Calculations on Cs2Sn2BrCl5 (P2_1/c) (gap: HSE06, wavelength: 589, thickness: 500) with r2SCAN+rVV10 with independent particles and HSE06's gap, at long wavelengths yield a long-wavelength refractive index (IPA) of 1.93 and a Δn(ω→0) in the IPA of 0.194. Calculations on KBaAs (F-43m) (gap: HSE06, wavelength: 589, thickness: 500) with r2SCAN+rVV10 with independent particles and HSE06's gap, at long wavelengths yield a long-wavelength refractive index (IPA) of 2.42 and a Δn(ω→0) in the IPA of 0.000. With r2SCAN with independent particles and G0W0's gap, at long wavelengths, we obtain for InZrCl4F (C2/m) (gap: G0W0, wavelength: 230, thickness: 500) a long-wavelength refractive index (IPA) of 1.83 and a Δn(ω→0) in the IPA of 0.189. With r2SCAN with independent particles and HSE06's gap, at long wavelengths, we obtain for rutile SnO2 (P42/mnm) (gap: HSE06, wavelength: 589, thickness: 500) a long-wavelength refractive index (IPA) of 1.94 and a Δn(ω→0) in the IPA of 0.079. In the lab, it shows a refractive index of 1.997 (at 589 nm) and a size of the birefringence of 0.096 (cassiterite (tetragonal)).